{"formula": "1T-ZrS₂", "sg": "P3̄m1", "xc": "r2SCAN + SOC", "remark": "The undoped crystal's own electrons and holes change the coefficient by 10 μV/K or more up to 10¹⁸ per cm³ at 900 K, and the second set's often at heavier doping and lower temperature too. Those values hang on the gap, and on giving electrons and holes the same relaxation time. r2SCAN usually makes a gap too narrow. HSE06 gives these bands a gap of 1.66 eV", "Seebeck coefficient at zero doping and T = 600 K [μV K⁻¹]": -67, "Seebeck coefficient at zero doping and T = 900 K [μV K⁻¹]": -55}